Simulation summary

compound; symmetry; case; functional; remark; Arrhenius activation energy at 300 °C of the net-transport (not tracer) diffusivity of W (along c) [eV]; log10 of the net-transport (not tracer) diffusivity of W in cm²/s at 100 °C (along c); log10 of the net-transport (not tracer) diffusivity of W in cm²/s at 300 °C (along c); log10 of the net-transport (not tracer) diffusivity of W in cm²/s at 400 °C (along c)
W5Si3; I4/mcm; stoichiometric crystal; PBEsol + transition-state theory with r2SCAN vibrations; "the same calculation in r2SCAN missed its lab check on diffusion in compounds; leaves out a mechanism that could be faster; a lower path may exist"; 3.38; -46.8; -30.9; -26.5